Computed values

Al2Ca (Fd-3m), interstitial Al, in an open site, not as a dumbbell, lowest such form found; RPBE + dilute-defect thermodynamics with r2SCAN vibrations (remark: not checked against measurements); log₁₀ of the thermal-equilibrium defect concentration per lattice site at 400 °C at exact stoichiometry: -17.1; log10 of the equilibrium defect concentration per lattice site at 400 °C with 0.2 at.% excess Al: -15.3; log10 of the equilibrium defect concentration per lattice site at 400 °C with 0.2 at.% excess Ca: -19.6
WSi2 (tungsten disilicide) (I4/mmm, #139), W_Si antisite paired with an Si interstitial, lowest-energy configuration found; RPBE + dilute-defect thermodynamics with r2SCAN vibrations (remark: not checked against measurements; may not be converged with the cell's size); log₁₀ of the thermal-equilibrium defect concentration per lattice site at 400 °C at exact stoichiometry: -61.2; log10 of the equilibrium defect concentration per lattice site at 400 °C with 0.2 at.% excess Si: -71.3; log10 of the equilibrium defect concentration per lattice site at 400 °C with 0.2 at.% excess W: -42.5